We ran r²SCAN+rVV10 on α-Hg3S2Cl2 and found that its calculated Eg^dir is 2.43 eV. In experiments on it, the optical gap is 3.2 eV.
When RbAu2P (space group P-3m1) is calculated with r²SCAN+rVV10, the calculated Eg^dir is 0.24 eV.
We ran HSE06 hybrid DFT on orthorhombic PrGaO3 (remark: 4f levels left out) and found that its calculated Eg^dir is 5.55 eV and its calculated SOC-corrected band gap is 5.49 eV.
We ran r²SCAN+rVV10 on PbLa2S4 (space group P-4, no. 81) and found that its calculated Eg^dir is 2.22 eV.
We ran HSE06 hybrid DFT on InHSe2 (space group Cmc21, no. 36) and found that its calculated Eg^dir is 1.94 eV.
We ran r²SCAN+rVV10 on LiBH4 (space group F-43m, no. 216) and found that its calculated Eg^dir is 7.75 eV.
When SmVO4 (space group I41/amd) is calculated with HSE06 hybrid DFT (remark: 4f levels left out), the calculated Eg^dir is 4.51 eV.
We ran HSE06 hybrid DFT on alpha-NaAlO2 and found that its calculated Eg^dir is 6.95 eV.
We ran r²SCAN+rVV10 on LiMg3CoO5 (space group R3m, no. 160) and found that its calculated Eg^dir is 0.75 eV.
We ran r2SCAN meta-GGA on Na2Nb2(P2O7)3 (space group P63/m, no. 176) and found that its calculated Eg^dir is 3.27 eV.
When SrSnN2 (space group R-3m, no. 166) is calculated with HSE06 hybrid DFT, the calculated Eg^dir is 2.16 eV.
When NaH3S2 (space group C2/m) is calculated with HSE06 hybrid DFT, the calculated Eg^dir is 4.55 eV.